Relaxed structures from a DFT study of interstitial Ni at the Ga core of the Lomer edge dislocation in GaP (F-43m)

They can include metastable forms and reference structures, such as a clean host or a free molecule. Learned potentials proposed many of the starting structures, and made any amorphous part.

The defect in the dipole's cell (Ga280NiP280, charge +2), relaxed in r2SCAN:
561
Lattice="19.1433 -19.3605 -1.9294 19.1434 19.3605 1.9258 0 0 15.4207" pbc="T T T"
Ga 19.164 -17.301 -0.001
P 17.363 -15.868 -0.002
P 21.176 -15.915 -0.001
Ga 19.66 -11.776 -0.001
Ga 23.495 -11.801 -0.001
Ga 15.912 -11.678 0
Ga 12.149 -11.514 0
P 21.596 -10.392 -0.001
P 25.487 -10.444 -0.002
P 10.209 -10.261 0
P 14.08 -10.267 0
P 17.823 -10.342 0
Ga 12.149 -6.45 0
Ga 8.291 -6.436 0
Ga 15.898 -6.331 0.001
Ga 19.621 -6.247 0
Ga 23.467 -6.215 -0.001
Ga 27.388 -6.121 -0.004
Ga 31.326 -6.121 -0.006
P 10.226 -5.198 0
P 6.47 -5.026 -0.001
P 13.971 -5.04 0
P 17.686 -4.868 0.002
P 21.486 -4.841 0.001
P 25.364 -4.771 -0.003
P 33.351 -4.768 -0.006
P 29.357 -4.653 -0.005
Ga 8.439 -1.399 0
Ga 12.117 -1.345 0
Ga 15.426 -0.995 0.011
Ga 5.248 -0.804 -0.002
Ga 19.043 -0.81 0.016
Ga 1.452 -0.718 -0.001
Ga 22.85 -0.676 -0.002
Ga 35.867 -0.671 -0.005
Ga 26.79 -0.577 -0.003
Ga 31.92 -0.575 -0.004
Ni 14.916 1.275 0.475
P 14.311 3.28 1.836
P 18.787 -18.646 1.926
Ga 17.583 -14.51 1.927
Ga 21.394 -14.549 1.928
P 23.4 -13.194 1.928
P 19.541 -13.14 1.927
P 15.836 -12.998 1.928
Ga 10.212 -8.976 1.927
Ga 14.079 -8.983 1.93
Ga 17.836 -9.008 1.929
Ga 21.611 -9.007 1.928
Ga 25.49 -9.016 1.927
Ga 29.353 -9.02 1.923
P 8.279 -7.709 1.931
P 12.15 -7.718 1.934
P 15.955 -7.636 1.931
P 19.702 -7.604 1.932
P 23.537 -7.614 1.928
P 27.421 -7.556 1.924
Ga 10.252 -3.916 1.896
Ga 13.903 -3.768 1.947
Ga 6.554 -3.74 1.938
Ga 21.327 -3.48 1.936
Ga 25.24 -3.375 1.925
Ga 33.481 -3.371 1.922
Ga 29.359 -3.222 1.923
P 4.923 -2.129 1.938
P 23.161 -2.036 1.928
P 35.561 -2.032 1.923
P 27.162 -1.927 1.925
P 31.554 -1.926 1.923
Ga 3.876 2.026 1.937
Ga 20.39 2.054 1.929
Ga 24.176 2.117 1.926
Ga 34.526 2.117 1.924
Ga 27.7 2.574 1.925
Ga 31 2.573 1.925
P 5.97 3.351 1.93
P 18.374 3.452 1.928
P 22.191 3.49 1.925
P 25.757 3.771 1.926
P 32.943 3.769 1.925
P 29.35 4.12 1.925
Ga 8.261 7.445 1.93
Ga 12.136 7.434 1.922
Ga 16.058 7.558 1.916
Ga 19.898 7.588 1.924
Ga 23.648 7.689 1.925
Ga 27.411 7.848 1.925
P 10.204 8.898 1.924
P 14.062 8.909 1.92
P 17.961 8.97 1.921
P 21.737 9.023 1.924
P 25.482 9.099 1.925
Ga 23.682 13.045 1.925
Ga 19.962 13.135 1.923
Ga 16.109 13.153 1.922
P 18.092 14.534 1.924
P 21.903 14.519 1.924
Ga 17.54 -3.566 1.965
P 8.488 -2.464 2
P 12.008 -2.443 1.991
P 15.587 -2.212 1.986
P 19.322 -2.107 1.963
Ga 7.841 1.887 1.979
Ga 16.623 1.949 1.994
Ga 12.32 1.953 2.021
P 10.087 3.086 1.963
Ga 31.327 -6.12 3.848
P 33.351 -4.768 3.849
Ga 15.109 -0.779 3.849
P 12.985 0.556 3.845
Ga 14.274 4.684 3.813
P 12.171 5.968 3.837
P 16.145 6.15 3.836
Ga 14.074 10.342 3.847
Ga 17.958 10.361 3.848
P 16.03 11.75 3.849
Ga 19.169 -17.301 3.854
P 17.366 -15.869 3.853
P 21.184 -15.918 3.853
Ga 19.66 -11.775 3.856
Ga 23.496 -11.799 3.856
Ga 15.912 -11.678 3.857
Ga 12.148 -11.513 3.855
P 21.596 -10.391 3.857
P 25.487 -10.441 3.858
P 10.209 -10.259 3.857
P 14.08 -10.268 3.858
P 17.823 -10.342 3.857
Ga 8.309 -6.413 3.852
Ga 12.128 -6.43 3.86
Ga 15.893 -6.336 3.865
Ga 19.626 -6.253 3.87
Ga 23.468 -6.214 3.858
Ga 27.387 -6.12 3.851
P 10.226 -5.15 3.852
P 6.467 -5.029 3.866
P 13.97 -5.048 3.877
P 17.69 -4.885 3.891
P 21.487 -4.842 3.865
P 25.364 -4.77 3.854
P 29.357 -4.652 3.85
Ga 9.014 -1.136 3.903
Ga 11.432 -1.142 3.906
Ga 5.313 -0.782 3.868
Ga 1.463 -0.713 3.856
Ga 18.987 -0.74 3.883
Ga 22.845 -0.674 3.855
Ga 35.87 -0.67 3.851
Ga 26.789 -0.576 3.853
Ga 31.921 -0.575 3.851
P 7.416 0.528 3.868
P 16.938 0.633 3.908
P 3.516 0.672 3.857
P 20.783 0.712 3.857
P 24.663 0.786 3.854
P 34.046 0.785 3.851
P 28.232 1.295 3.853
P 30.472 1.294 3.852
Ga 10.167 4.524 3.89
Ga 6.144 4.735 3.864
Ga 18.162 4.817 3.857
Ga 21.976 4.851 3.853
Ga 25.659 5.091 3.853
Ga 33.043 5.089 3.853
Ga 29.351 5.364 3.853
P 8.223 6.012 3.868
P 20.018 6.223 3.853
P 23.722 6.366 3.853
P 27.418 6.57 3.853
P 31.284 6.569 3.853
Ga 21.733 10.362 3.851
Ga 25.49 10.387 3.854
P 23.615 11.735 3.852
P 12.144 11.803 3.85
P 19.869 11.768 3.851
Ga 18.272 15.906 3.852
Ga 22.085 15.868 3.855
P 20.277 17.297 3.854
P 18.788 -18.646 5.78
Ga 21.399 -14.551 5.781
Ga 17.585 -14.511 5.782
P 23.408 -13.199 5.78
P 19.544 -13.142 5.781
P 15.837 -13 5.783
Ga 10.209 -8.971 5.785
Ga 14.071 -8.978 5.786
Ga 17.832 -9.009 5.787
Ga 21.611 -9.008 5.788
Ga 25.488 -9.011 5.782
Ga 29.356 -9.021 5.772
P 8.282 -7.699 5.781
P 12.143 -7.711 5.788
P 15.951 -7.639 5.793
P 19.702 -7.608 5.796
P 23.534 -7.611 5.785
P 27.422 -7.556 5.777
Ga 10.216 -3.875 5.788
Ga 6.575 -3.707 5.787
Ga 13.854 -3.716 5.791
Ga 17.479 -3.49 5.79
Ga 21.305 -3.465 5.79
Ga 25.232 -3.372 5.781
Ga 33.481 -3.371 5.777
Ga 29.357 -3.221 5.778
P 8.458 -2.425 5.787
P 11.976 -2.429 5.792
P 4.916 -2.125 5.786
P 15.503 -2.125 5.78
P 19.302 -2.082 5.803
P 23.152 -2.034 5.783
P 35.559 -2.031 5.778
P 27.158 -1.926 5.78
P 31.553 -1.926 5.778
Ga 12.555 1.848 5.793
Ga 7.864 1.859 5.795
Ga 3.885 2.021 5.785
Ga 16.54 2.018 5.804
Ga 20.395 2.061 5.785
Ga 24.178 2.118 5.782
Ga 34.528 2.117 5.779
Ga 27.702 2.574 5.78
Ga 31.001 2.573 5.78
P 10.201 3.008 5.782
P 5.99 3.34 5.783
P 14.431 3.329 5.765
P 18.379 3.445 5.782
P 22.196 3.494 5.782
P 25.759 3.771 5.781
P 32.945 3.769 5.78
P 29.352 4.12 5.78
Ga 8.261 7.448 5.791
Ga 12.151 7.424 5.767
Ga 16.059 7.554 5.768
Ga 19.903 7.591 5.78
Ga 23.65 7.689 5.781
Ga 27.413 7.849 5.781
P 10.212 8.891 5.776
P 14.068 8.909 5.773
P 17.963 8.968 5.773
P 21.741 9.026 5.78
P 25.483 9.099 5.782
Ga 23.683 13.046 5.78
Ga 19.963 13.136 5.779
Ga 16.109 13.154 5.777
P 18.092 14.534 5.779
P 21.903 14.518 5.782
Ga 19.17 -17.301 7.707
P 17.366 -15.87 7.708
P 21.185 -15.918 7.708
Ga 19.661 -11.778 7.709
Ga 23.499 -11.803 7.707
Ga 15.91 -11.678 7.711
Ga 12.146 -11.514 7.711
P 21.598 -10.397 7.71
P 25.49 -10.445 7.704
P 10.207 -10.259 7.711
P 14.077 -10.269 7.712
P 17.823 -10.347 7.711
Ga 8.299 -6.413 7.71
Ga 12.125 -6.418 7.711
Ga 15.88 -6.317 7.713
Ga 19.603 -6.228 7.713
Ga 23.459 -6.209 7.711
Ga 27.384 -6.119 7.704
Ga 31.326 -6.12 7.703
P 10.213 -5.159 7.711
P 6.465 -5.02 7.71
P 13.961 -5.028 7.713
P 17.662 -4.846 7.715
P 21.476 -4.833 7.716
P 25.359 -4.768 7.708
P 33.35 -4.768 7.704
P 29.355 -4.652 7.705
Ga 9.003 -1.173 7.709
Ga 11.425 -1.174 7.711
Ga 5.322 -0.78 7.709
Ga 15.098 -0.785 7.711
Ga 1.466 -0.712 7.709
Ga 18.957 -0.715 7.719
Ga 22.837 -0.67 7.71
Ga 35.871 -0.67 7.706
Ga 26.786 -0.575 7.708
Ga 31.921 -0.575 7.706
P 7.429 0.524 7.709
P 12.994 0.525 7.714
P 3.52 0.671 7.71
P 16.901 0.666 7.721
P 20.774 0.715 7.712
P 24.659 0.786 7.71
P 34.046 0.785 7.706
P 28.232 1.295 7.708
P 30.471 1.294 7.708
Ga 10.205 4.478 7.706
Ga 6.155 4.729 7.709
Ga 14.264 4.729 7.688
Ga 18.164 4.815 7.708
Ga 21.977 4.855 7.71
Ga 25.659 5.091 7.708
Ga 33.043 5.088 7.708
Ga 29.351 5.364 7.708
P 8.247 5.987 7.707
P 12.168 5.981 7.697
P 16.153 6.165 7.699
P 20.018 6.225 7.708
P 23.724 6.368 7.71
P 27.418 6.57 7.709
P 31.284 6.568 7.708
Ga 14.075 10.344 7.701
Ga 17.959 10.361 7.701
Ga 21.736 10.365 7.707
Ga 25.495 10.395 7.707
P 23.616 11.737 7.709
P 12.145 11.805 7.704
P 16.031 11.75 7.704
P 19.87 11.769 7.705
Ga 18.271 15.908 7.707
Ga 22.087 15.876 7.709
P 20.274 17.297 7.708
P 18.788 -18.646 9.635
Ga 21.396 -14.551 9.634
Ga 17.583 -14.512 9.636
P 23.404 -13.198 9.635
P 19.542 -13.142 9.637
P 15.836 -13 9.637
Ga 10.208 -8.971 9.637
Ga 14.071 -8.977 9.637
Ga 17.832 -9.008 9.636
Ga 21.609 -9.006 9.633
Ga 25.489 -9.016 9.631
Ga 29.35 -9.016 9.625
P 8.281 -7.699 9.64
P 12.143 -7.71 9.635
P 15.951 -7.638 9.634
P 19.699 -7.605 9.632
P 23.535 -7.614 9.634
P 27.418 -7.554 9.63
Ga 10.215 -3.875 9.633
Ga 6.574 -3.707 9.632
Ga 13.852 -3.715 9.634
Ga 17.478 -3.488 9.639
Ga 21.296 -3.456 9.64
Ga 25.23 -3.371 9.635
Ga 33.48 -3.371 9.632
Ga 29.356 -3.221 9.633
P 8.457 -2.426 9.631
P 11.974 -2.427 9.632
P 4.917 -2.125 9.633
P 15.503 -2.126 9.64
P 19.29 -2.067 9.645
P 23.148 -2.032 9.637
P 35.559 -2.032 9.633
P 27.156 -1.926 9.635
P 31.552 -1.927 9.633
Ga 7.866 1.859 9.623
Ga 12.555 1.858 9.629
Ga 3.886 2.021 9.633
Ga 16.527 2.026 9.634
Ga 20.388 2.063 9.637
Ga 24.175 2.119 9.637
Ga 34.527 2.117 9.634
Ga 27.7 2.574 9.635
Ga 31 2.572 9.636
P 10.203 3.008 9.632
P 5.991 3.34 9.634
P 14.423 3.346 9.618
P 18.373 3.447 9.636
P 22.193 3.494 9.638
P 25.757 3.771 9.636
P 32.944 3.768 9.635
P 29.351 4.12 9.636
Ga 8.264 7.444 9.626
Ga 12.145 7.438 9.62
Ga 16.064 7.567 9.625
Ga 19.903 7.592 9.635
Ga 23.652 7.693 9.637
Ga 27.411 7.85 9.636
P 10.207 8.898 9.627
P 14.068 8.914 9.627
P 17.967 8.975 9.63
P 21.741 9.027 9.635
P 25.486 9.105 9.636
Ga 19.962 13.136 9.634
Ga 23.687 13.053 9.636
Ga 16.109 13.153 9.632
P 18.091 14.534 9.634
P 21.901 14.519 9.635
P 13.968 -5.046 11.547
P 17.682 -4.872 11.546
Ga 9.011 -1.138 11.515
Ga 11.428 -1.139 11.517
Ga 10.18 4.517 11.528
Ga 14.254 4.744 11.535
P 12.157 5.996 11.546
Ga 19.167 -17.301 11.562
P 17.364 -15.869 11.564
P 21.182 -15.916 11.563
Ga 19.659 -11.776 11.564
Ga 23.494 -11.801 11.561
Ga 15.911 -11.678 11.564
Ga 12.147 -11.514 11.565
P 21.594 -10.392 11.562
P 25.486 -10.444 11.56
P 10.208 -10.259 11.564
P 14.079 -10.269 11.563
P 17.822 -10.343 11.565
Ga 8.309 -6.413 11.569
Ga 12.127 -6.429 11.562
Ga 15.892 -6.333 11.561
Ga 19.619 -6.246 11.558
Ga 23.465 -6.214 11.561
Ga 27.386 -6.121 11.56
Ga 31.326 -6.121 11.558
P 10.225 -5.149 11.569
P 6.466 -5.029 11.553
P 21.484 -4.84 11.56
P 25.362 -4.77 11.562
P 33.35 -4.768 11.56
P 29.356 -4.652 11.56
Ga 5.314 -0.782 11.552
Ga 15.1 -0.773 11.558
Ga 1.464 -0.713 11.562
Ga 18.956 -0.715 11.569
Ga 22.836 -0.671 11.565
Ga 35.87 -0.67 11.56
Ga 26.785 -0.575 11.563
Ga 31.92 -0.575 11.561
P 7.419 0.53 11.551
P 12.989 0.552 11.575
P 3.518 0.673 11.562
P 16.894 0.677 11.562
P 20.77 0.716 11.567
P 24.657 0.787 11.565
P 34.046 0.785 11.561
P 28.23 1.295 11.563
P 30.47 1.293 11.563
Ga 6.149 4.732 11.556
Ga 18.156 4.82 11.559
Ga 21.972 4.853 11.565
Ga 25.657 5.091 11.564
Ga 33.042 5.088 11.563
Ga 29.349 5.364 11.563
P 8.23 6.005 11.552
P 16.148 6.172 11.552
P 20.014 6.225 11.563
P 23.72 6.366 11.564
P 27.416 6.57 11.564
P 31.283 6.567 11.564
Ga 14.073 10.344 11.557
Ga 17.958 10.362 11.561
Ga 21.734 10.364 11.563
Ga 25.494 10.395 11.566
P 23.615 11.737 11.562
P 12.143 11.805 11.559
P 16.03 11.75 11.56
P 19.869 11.769 11.561
Ga 18.271 15.908 11.561
Ga 22.087 15.877 11.56
P 20.274 17.297 11.562
P 8.483 -2.462 13.42
P 12 -2.44 13.431
P 15.557 -2.185 13.443
Ga 7.864 1.882 13.441
Ga 12.427 1.946 13.427
P 18.783 -18.644 13.491
Ga 17.582 -14.511 13.491
Ga 21.393 -14.55 13.491
P 23.399 -13.195 13.49
P 19.541 -13.14 13.492
P 15.835 -12.998 13.492
Ga 10.211 -8.976 13.493
Ga 14.079 -8.983 13.491
Ga 17.835 -9.008 13.493
Ga 21.61 -9.007 13.491
Ga 25.489 -9.016 13.489
Ga 29.351 -9.019 13.486
P 8.279 -7.709 13.489
P 12.149 -7.718 13.487
P 15.955 -7.637 13.492
P 19.702 -7.604 13.49
P 23.536 -7.614 13.49
P 27.42 -7.556 13.488
Ga 10.246 -3.915 13.526
Ga 13.895 -3.765 13.476
Ga 6.551 -3.74 13.482
Ga 17.524 -3.542 13.472
Ga 21.319 -3.476 13.488
Ga 25.237 -3.374 13.49
Ga 33.481 -3.372 13.487
Ga 29.358 -3.222 13.488
P 4.921 -2.129 13.481
P 19.315 -2.096 13.477
P 23.157 -2.036 13.491
P 35.56 -2.032 13.488
P 27.159 -1.927 13.49
P 31.553 -1.927 13.489
Ga 3.883 2.024 13.482
Ga 16.494 2.029 13.47
Ga 20.372 2.059 13.492
Ga 24.169 2.118 13.492
Ga 34.526 2.117 13.489
Ga 27.697 2.574 13.491
Ga 30.999 2.573 13.49
P 10.146 3.068 13.459
P 5.986 3.347 13.489
P 14.372 3.358 13.465
P 18.349 3.448 13.486
P 22.181 3.49 13.494
P 25.753 3.77 13.491
P 32.942 3.769 13.49
P 29.348 4.12 13.491
Ga 8.26 7.446 13.483
Ga 12.13 7.445 13.474
Ga 16.055 7.561 13.485
Ga 19.897 7.589 13.492
Ga 23.647 7.689 13.491
Ga 27.411 7.849 13.491
P 10.199 8.904 13.482
P 14.061 8.912 13.485
P 17.961 8.971 13.489
P 21.737 9.024 13.491
P 25.481 9.099 13.49
Ga 23.682 13.046 13.49
Ga 19.962 13.136 13.489
Ga 16.108 13.153 13.488
P 18.091 14.534 13.489
P 21.902 14.518 13.487
P 7.407 0.602 15.42
P 3.5 0.688 15.42
P 17.043 0.695 15.383
P 20.78 0.708 15.42
P 24.664 0.786 15.419
P 34.045 0.785 15.416
P 28.232 1.296 15.418
P 30.471 1.294 15.418
Ga 10.163 4.515 15.413
Ga 6.144 4.734 15.418
Ga 14.21 4.746 15.393
Ga 18.138 4.812 15.411
Ga 21.967 4.852 15.419
Ga 25.655 5.091 15.418
Ga 33.042 5.088 15.418
Ga 29.348 5.364 15.418
P 8.222 6.007 15.416
P 12.131 6.005 15.403
P 16.127 6.157 15.413
P 20.002 6.217 15.419
P 23.717 6.365 15.418
P 27.415 6.57 15.418
P 31.283 6.568 15.418
Ga 14.072 10.342 15.414
Ga 17.957 10.362 15.415
Ga 21.733 10.362 15.418
Ga 25.49 10.387 15.417
P 16.029 11.75 15.415
P 23.615 11.735 15.418
P 12.143 11.804 15.416
P 19.869 11.769 15.416
Ga 18.271 15.906 15.416
Ga 22.083 15.868 15.414
P 20.276 17.297 15.416
P 12.798 0.803 15.455
